Calculated properties

* the reaction Ti(CH3)2Cp2(g) + 3 Al(CH3)3(g) + 13/2 H2(g) → Al3Ti(s) + 2 CpH(g) + 11 CH4(g): rev-vdW-DF2 (remark: this method missed its lab check, putting depositions too far uphill) electronic energy of reaction -7.09 eV, ΔG_rxn (200 °C, each gas at 1 bar) -6.95 eV, ΔG_rxn (300 °C, each gas at 1 bar) -7.12 eV, ΔG_rxn (400 °C, each gas at 1 bar) -7.25 eV